Calculated properties

Q: What does r2SCAN-D4/SMD//B3LYP-D4 give for the aqueous cleavage of the Sc-N bond of Sc(OH)2(H2O)-NHSc(OH)2(H2O) (a cluster model of ScN) by H2O2 (keeping its O-O bond) (plus 3 explicit H2O, etchant conc. 1 M, route beginning with attachment of the incoming group to the metal) (remark: this method missed its lab check; includes the metal's uptake of water; the metal may hold too few waters; forms with a further bridge, which can be much lower, were left out)?
A: The ΔG of the product complex vs. separated reactants (25 °C) is -125.2 kJ/mol.

Q: What does optB88-vdW//rev-vdW-DF2 give for SiH3Br on tetragonal MoSi2(112) with Si termination (remark: the same calculation in rev-vdW-DF2 missed its lab check)?
A: The ΔE_ads (negative for stable adsorption) is -0.46 eV and the E_form (ref. SiH4(g), HBr(g), H2(g)) is -1.22 eV.

Q: What does HSE06 on r2SCAN geometries give for a Ga atom (neighbours O at 1.83, 1.87 and 1.88 Å; H at 1.66 Å; nearest metal Ga at 2.95 Å; 1.66 Å from the defect) at an O vacancy holding one H (charge 0; as H on metal; the missing O was bonded to 1 In, 1 Ga and 2 Zn; nearest metals Ga at 1.9 Å, Zn at 2.0 Å, In at 2.2 Å, Zn at 2.7 Å and Ga at 3.5 Å) in underdense amorphous InGaZnO4 of density 5.53 g/cm³ (remark: not checked against measurements; a learned potential made the glass; it may ionize in a larger cell; this method's Ga and In couplings were 30 to 70% too small in two measured radicals; the isotropic part lacks core polarization; this form is never the stable one in HSE06)?
A: The isotropic average Tr(A)/3 of the ⁶⁹Ga hyperfine tensor is 124 MHz, the smallest-magnitude principal component of the ⁶⁹Ga HFC tensor is 118 MHz, the principal ⁶⁹Ga hyperfine coupling constant of intermediate magnitude is 119 MHz and the ⁶⁹Ga HFC tensor principal value of greatest magnitude is 136 MHz.

Q: What does r2SCAN+rVV10 give for the removal of one surface atom as H2O(g) on fluorinated ZrO2(001) (monoclinic), 7.5 bridging F nm⁻², after adsorption of 7.5 HF nm⁻² (in-plane supercell area: 1.07 nm2) (remark: not checked against measurements; a rebuilt layer, which a real surface needn't reach; an upper bound)?
A: The E_rem, lowest value among the sites found, any ligands sourced from the surface is 1.14 eV.

Q: What does HSE06 (partly with r2SCAN force constants) + T-matrix and Boltzmann transport give for Na_B in BN (F-43m) (defect density 1e20 cm-3, +1 charge state, 3 unpaired spins, 300 K, BTE-RTA, electron-phonon scattering not included) (remark: the same calculation in r2SCAN missed its lab check on dopants that give free carriers; the defect's scattering is probably a little low; leaves out scattering by the defect's spin or reorientation; from a small supercell, whose images affect the defect strongly)?
A: The upper cutoff frequency for 50% of the cumulative phonon thermal conductivity is 10 THz and the phonon mean-free-path threshold below which 50% of heat conduction occurs is 140 nm.

Task: estimate the rev-vdW-DF2 result for loss of one F atom from adsorbed Al(C2H5)F2 to the surface, forming Al(C2H5)F* and F*, on Al-terminated RuAl(100).
Answer: transition-state Al–F bond length for the bond being broken 3.35 Å, ν‡ (magnitude of the imaginary frequency, fixed slab) 79 1/cm, net QTAIM charge on the adsorbate in the transition state -0.64 e and zero-point energy correction to the forward activation energy -0.02 eV

Task: estimate the PBE0-D3(BJ)//ωB97X-D3(BJ) result for gaseous Si(CH2Ph)Cl3 (name: (benzyl)trichlorosilane) (remark: not checked against measurements).
Answer: vertical ionization potential 8.81 eV, adiabatic IE 8.52 eV and VDE (anion) 2.69 eV

Task: estimate the HSE06-D3(BJ)//r2SCAN+rVV10 result for the reaction [C5H7O2]* + HfCl4 → Cl* + [C5H7O2]HfCl3* at a full inhibitor layer of acetylacetone (enol) (bound by Hacac + OH* → C5H7O2* + H2O; 2.8 per nm²) on Cu2O(100) with 5.6 bridging OH/nm² (model of native copper oxide) (1.43 nm² periodic slab model) (remark: not checked against measurements; from a constrained structure, not a true saddle).
Answer: ETS − E(separated reactants) 0.01 eV and activation barrier relative to the adsorbed state 0.45 eV

Q: What does CCSD(T)//ωB97X-D3(BJ) give for the gas-phase dissociative electron attachment e⁻ + In(allyl)2 → In(allyl)⁻ + allyl (remark: not checked against measurements)?
A: The thermochemical threshold at 0 K is 0.13 eV.

Q: What does harmonic transition-state theory on r2SCAN+rVV10//rev-vdW-DF2 give for H2* ⟶ 2 H* on TaSi2(10-12) with Si termination (remark: the same calculation in rev-vdW-DF2 missed its lab check on barriers; DFT didn't follow the whole path)?
A: The log10(kf/s⁻¹) at 200 °C is 4.1, the log10(kf/s⁻¹) at 300 °C is 5.1, the log10(kf/s⁻¹) at 400 °C is 5.8, the log10 of the backward rate constant in site⁻¹ s⁻¹ at 300 °C and unit coverages is 1.2 and the log10 of the reaction probability per gas-surface collision at 300 °C is -6.2.

Task: estimate the B2GP-PLYP-D3(BJ)//ωB97X-D3(BJ) result for the CH3 + H channel of gas-phase CH4 dissociation (remark: not checked against measurements).
Answer: bond strength (BDE, 0 K) 4.36 eV

Task: estimate the transition-state theory on optB88-vdW//r2SCAN+rVV10 result for Mo(CO)6 adsorbed on a full inhibitor layer of butylamine (bound by BuNH2 → C4H11N*; 1.7 per nm²) on amorphous Si3N4 with 4.3 NH2 and 4.3 NH per nm² (1.16 nm² cell, gas at 10 Pa) (remark: not checked against measurements; one patch of a glass that a learned potential made; the slab has a lower form; with estimated vibrations).
Answer: log10 of the equilibrium fractional coverage by the intact molecule at 250 °C, ignoring reactions -5.8

Task: estimate the LDA result for scandium-doped wurtzite GaN (25% of cation sites) ((0001) film, equibiaxial strain +2%, one SQS realization, cell contents Ga36Sc12N48) (remark: not checked against measurements).
Answer: stiffened longitudinal acoustic velocity along c 6.99 km s⁻¹

Task: estimate the ωB97M-V//ωB97X-D3(BJ) result for the BF2(NH3) + F channel of gas-phase BF3(NH3) dissociation (remark: not checked against measurements).
Answer: bond strength (BDE, 0 K) 7.42 eV

Q: What does r2SCAN give for Cu on Si's site in diamond cubic Si (Fd-3m) (in its lowest form at each charge) (remark: the spin is unsure)?
A: The V_rel (q = 0) is -3.8 Å^3, the minimum dE_f/dε over defect orientations for biaxial tensile strain in the (001) plane, charge state 0 is -29 meV/%, the (dE_f/dε_∥)_max over orientations, (001) biaxial strain, tension positive, q = 0 is 145 meV/%, the strain derivative of the defect formation energy for uniaxial stress along [110] (tensile strain positive), charge state 0, minimum over defect orientations is -14 meV/% and the dE_f/dε for uniaxial stress ∥ [110] (ε > 0 in tension, q = 0, max. over orientations) is 68 meV/%.

Q: What does r2SCAN give for Cl substituting for Si at the coincidence interface of C54 TiSi2(001) with Si-terminated 3C-SiC(111) (a single solute atom per 0.59 nm², 3:7 in-plane cell ratio, misoriented by 10.7°, SiC strained 1.6%/1%, shortest axis taken as a and longest as c) (remark: not checked against measurements; an idealized interface, with no sites tried inside the SiC)?
A: The energy of the solute at its most stable segregation site minus that on a substitutional site in bulk TiSi2 is -1.23 eV.